When tetragonal BiBaSe₂F (P4/nmm, No. 129) (under uniaxial strain of +1% in the [110] direction) is calculated with SevenNet-0 (machine-learned potential), the energy relative to the unstrained cell is 0.502 meV/atom and the uniaxial stress, positive in tension is 0.574 GPa.

We ran r2SCAN meta-GGA on rhombohedral LiCuPdLa (R3m, No. 160) (shear strain of +1.2% between the [11-20] and [1-100] directions) and found that its density of states within about 0.2 eV of the Fermi level is 0.455 states/eV per atom, its mean Fermi velocity is 4.644 10⁵ m/s, its energy relative to the unstrained cell is 0.242 meV/atom and its shear stress is 0.314 GPa.

We ran mBEEF on LaAsS (Pnma) and found that its formation energy is -1.8 eV per atom.

When tetragonal Zr₄HfN₅ (I4/mmm, No. 139) ((001) plane strained biaxially by +1.2%) is calculated with DFT-LDA, the density of states within about 0.2 eV of the Fermi level is 0.321 states/eV per atom, the energy relative to the unstrained cell is 6.860 meV/atom and the mean in-plane stress, positive in tension is 7.580 GPa.